Calculated properties

| Formula | Space group | Theory | Remark | Hole eff. mass (directional harmonic avg.) [m0] |
|---|---|---|---|---|
| Ge2HfN4 | Pm | DFT-PBEsol | doubtful | 1.829 |
| orthorhombic Cd1 S1 Se1 Zn1 | Pmm2 | DFT-PBEsol | - | 0.237 |